Calculated properties

orthoferrite samarium ferrite [Pnma, No. 62]; HSE06 (remark: 4f moments left out); maximum magnetic moment on an individual atom 3.98 Bohr magnetons; saturation magnetisation μ_0M_s 0.00 T; E(lowest non-FM order) − E(FM) -198 meV per magnetic atom; vs lab value: saturation magnetisation 0.00842 T (orthoferrite (perovskite), 298 K, weak net moment of canted antiferromagnet)
monoclinic ZrSc2Te4 [C2/m, No. 12]; rev-vdW-DF2; volume 27.9 Å³ per atom